When a free-standing 2D crystal of 2H-tungsten telluride in #194 (4-layer) is calculated with r2SCAN+rVV10, the E<sub>vac</sub> − E<sub>VBM</sub> is 4.8 eV.